Simulation summary

P2-NaCoO$_{2}$ / hybrid DFT (HSE06) / calculated VBM–CBM gap: 4.0 eV
Y2TaCo2 [Immm] / BEEF-vdW / calculated VBM–CBM gap: 0.0 eV
PbHg2Te3 [P-3m1] / hybrid DFT (HSE06) / calculated VBM–CBM gap: 0.0 eV
La$_{3}$Si$_{2}$ [P4/mbm, No. 127] / hybrid DFT (HSE06) / calculated VBM–CBM gap: 0.0 eV
zincblende BeS [F$\bar{4}$3m, No. 216], (111) biaxial strain, ε$_{∥}$ = +1.5%, ε$_{⊥}$ = 0 / mBJ / calculated VBM–CBM gap: 4.3 eV [experiment: unstrained BeS (F-43m): band gap 5.5 eV]
SnSi$_{2}$O$_{6}$ [C222, No. 21], C222 ordering, 33% unlike pairs / DFT (LDA) / calculated VBM–CBM gap: 2.7 eV
ordered Zr$_{0.75}$Ti$_{0.25}$Se$_{2}$ [Cmmm, No. 65], uniaxial strain ε = -1.5% along [010] / hybrid DFT (HSE06) / calculated VBM–CBM gap: 0.5 eV
C$_{12}$H$_{6}$N$_{2}$O$_{2}$S$_{2}$ [P2$_{1}$/c, No. 14], under an applied pressure of 4 GPa / HSE06+D3(BJ) / calculated VBM–CBM gap: 1.4 eV
Co2RuNi2Al5 [P4mm], -1.5% uniaxial strain along [001] / N12 / calculated VBM–CBM gap: 0.0 eV
USb$_{2}$ [P4/nmm, No. 129] / DFT (LDA) / calculated VBM–CBM gap: 0.0 eV [experiment: band gap 0 eV (a metal, no gap)]
orthorhombic LuNiO$_{3}$, shear strain of +4.5% between the [010] and [100] directions / DFT (r2SCAN) / calculated VBM–CBM gap: 0.0 eV
HfNi$_{2}$Al$_{5}$ [I4/mmm, No. 139], ε$_{biax}$ = -3% in the (001) plane / DFT (r2SCAN) / calculated VBM–CBM gap: 0.0 eV
AgC2N3 [Pnma] / hybrid DFT (HSE06) / calculated VBM–CBM gap: 4.8 eV
ZrTeSe2 [Pm], on the lattice of ZrTeS2 / rev-vdW-DF2 / calculated VBM–CBM gap: 0.0 eV
CSe$_{2}$ [Pa$\bar{3}$, No. 205] / evGW0@PBEsol / calculated VBM–CBM gap: 4.5 eV
Cs2NaVI6 [P-3m1], +3% shear strain between [1-100] and [0001] / DFT (LDA) / calculated VBM–CBM gap: 0.0 eV
Hf$_{4}$MnFe$_{3}$ [P4/mmm, No. 123] / hybrid DFT (HSE06) / calculated VBM–CBM gap: 0.0 eV
UNCl [P4/nmm, No. 129] / PBEsol+U+D3(BJ) (remark: doubtful: it relaxed to a cell whose proportions differ from the given one's by over 8%) / calculated VBM–CBM gap: 0.0 eV
MnRh$_{2}$S$_{4}$ [Fd$\bar{3}$m, No. 227] / GW (G0W0@HSE06) / calculated VBM–CBM gap: 1.8 eV
Al2TeS [P4/mmm] / AM05 / calculated VBM–CBM gap: 0.0 eV
Sr$_{2}$ZrTaO$_{6}$ [Fm$\bar{3}$m, No. 225], uniaxial strain ε = -1.5% along [110] / HSE12s / calculated VBM–CBM gap: 0.0 eV
In$_{3}$Ga$_{2}$AlP$_{6}$ [Pm, No. 6], under an applied pressure of 3 GPa / HSE06@PBE / calculated VBM–CBM gap: 2.1 eV
Zr$_{3}$Ta$_{4}$C$_{7}$ [R3m, No. 160], ε$_{biax}$ = -4.5% in the (0001) plane / DFT (r2SCAN) / calculated VBM–CBM gap: 0.0 eV
Ag$_{6}$SeO$_{6}$ [R$\bar{3}$, No. 148], ε$_{biax}$ = +1% in the (11$\bar{2}$0) plane / DFT-PBEsol / calculated VBM–CBM gap: 0.0 eV
ScInBr$_{6}$ [Fm$\bar{3}$m, No. 225] / DFT (LDA) / calculated VBM–CBM gap: 0.5 eV
ZnS [P63mc], +3% biaxial strain in the (0001) plane, other dimensions held / HSE06@PBE / calculated VBM–CBM gap: 2.9 eV [experiment: unstrained ZnS (phase not stated): band gap 3.6 eV (bulk)]
ordered Hg$_{0.25}$Cd$_{0.75}$S [R3m, No. 160], constrained to the HgZn$_{3}$S$_{4}$ lattice / hybrid DFT (HSE06) / calculated VBM–CBM gap: 1.9 eV
MgZn$_{3}$SeTe$_{3}$ [P3m1, No. 156] / hybrid DFT (HSE06) / calculated VBM–CBM gap: 1.6 eV
Co6HfZr2Si6 [C2/m] / DFT-PBEsol / calculated VBM–CBM gap: 0.0 eV
Y$_{3}$ScGeBiTe$_{2}$ [Pm, No. 6] / HSE03 / calculated VBM–CBM gap: 0.0 eV
CaNiSb$_{2}$ [P4/nmm, No. 129] / hybrid DFT (HSE06) / calculated VBM–CBM gap: 0.0 eV
HfTi3C2N2 [R-3m] / HISS / calculated VBM–CBM gap: 0.0 eV